Calculated properties

| formula | system | functional | remark | a_iso(¹⁷O) [MHz] | anisotropic ¹⁷O hyperfine coupling constant b (A∥ = a + 2b) [MHz] | ¹⁷O NQCC [MHz] | Voronoi spin population of the atom [electrons] |
|---|---|---|---|---|---|---|---|
| m-HfO2 | Nb–Si defect pair (Nb_Hf–Si_Hf), charge -2, spin 1/2, about C1 symmetry, nucleus: O with 3 Hf at 2.07 to 2.15 Å, 6.22 Å from the atom with the most spin | DD-PBE0 on HSE06 geometries | may be spin-contaminated | 27.3 | 3.93 | 0.93 | -0.041 |